Computed values

## CH3C(CH2)C(C)CH2(ads) on Ru(10-15)
rev-vdW-DF2 results
d_min(C–Ru), adsorbate C to surface Ru: 2.04 Å
length of the longest C-C bond within the adsorbed species: 1.50 Å